r²SCAN run on LiBeAs in P4/nmm, gap: HSE06, wavelength: 589, thickness: 500 finished: computed Kane energy E_P of the lowest direct interband transition = 0.06 eV
r²SCAN run on BaCuInSe3 in Cmcm, gap: HSE06, wavelength: 589, thickness: 500 finished: computed Kane energy E_P of the lowest direct interband transition = 0.36 eV
r2SCAN+rVV10 run on Cs2Te3 in Cmc21 finished: computed Kane energy E_P of the lowest direct interband transition = 1.17 eV
r2SCAN+rVV10 run on AlSb finished: computed Kane energy E_P of the lowest direct interband transition = 17.72 eV
r2SCAN+rVV10 run on AgI2 in No. 12 finished: computed Kane energy E_P of the lowest direct interband transition = 0.04 eV
r²SCAN run on BaHf2SnO6 in No. 160 finished: computed Kane energy E_P of the lowest direct interband transition = 2.04 eV
r²SCAN run on Sb2O2BrCl in Pm finished: computed Kane energy E_P of the lowest direct interband transition = 3.36 eV
r²SCAN run on BaHfN2 in No. 129 finished: computed Kane energy E_P of the lowest direct interband transition = 2.23 eV
r2SCAN+rVV10 run on CsNbO2F2 in No. 123, gap: HSE06, wavelength: 589, thickness: 500 finished: computed Kane energy E_P of the lowest direct interband transition = 4.10 eV
r²SCAN run on K3Au3Sb2 in No. 166 finished: computed Kane energy E_P of the lowest direct interband transition = 4.42 eV
r²SCAN run on B3P4N3Se2 in No. 143 finished: computed Kane energy E_P of the lowest direct interband transition = 0.02 eV
r²SCAN run on ilmenite-type CaPbO3 in R-3 finished: computed Kane energy E_P of the lowest direct interband transition = 0.47 eV, computed absorption onset relative to the band gap = 0.27 eV
r²SCAN run on SbOBr in No. 54 finished: computed Kane energy E_P of the lowest direct interband transition = 0.00 eV
r²SCAN run on GaSbO4 in No. 65, gap: HSE06, wavelength: 589, thickness: 500 finished: computed Kane energy E_P of the lowest direct interband transition = 0.00 eV
r²SCAN run on Ba3CaMoO7 in No. 11, gap: G0W0, wavelength: 589, thickness: 500 finished: computed Kane energy E_P of the lowest direct interband transition = 0.02 eV
r²SCAN run on CaY2GeCl4 in P-3m1, gap: G0W0, wavelength: 1064, thickness: 500 finished: computed Kane energy E_P of the lowest direct interband transition = 1.65 eV
r2SCAN+rVV10 run on Mo3Se2S4 in Cmcm finished: computed Kane energy E_P of the lowest direct interband transition = 0.01 eV
r2SCAN+rVV10 run on RbSnCl3 in No. 63 finished: computed Kane energy E_P of the lowest direct interband transition = 0.80 eV
r²SCAN run on In6S7 in No. 11 finished: computed Kane energy E_P of the lowest direct interband transition = 0.00 eV, computed absorption onset relative to the band gap = 0.60 eV
r²SCAN run on SrZnO2 in No. 63 finished: computed Kane energy E_P of the lowest direct interband transition = 0.00 eV
r2SCAN+rVV10 run on Nb2O2Cl3F in C2 finished: computed Kane energy E_P of the lowest direct interband transition = 0.02 eV
r2SCAN+rVV10 run on CaB2O4 in Pbcn finished: computed Kane energy E_P of the lowest direct interband transition = 1.54 eV
r2SCAN+rVV10 run on CdInBr3 in No. 62 finished: computed Kane energy E_P of the lowest direct interband transition = 0.34 eV
r²SCAN run on wurtzite GaP in P63mc finished: computed Kane energy E_P of the lowest direct interband transition = 0.00 eV, computed absorption onset relative to the band gap = 0.77 eV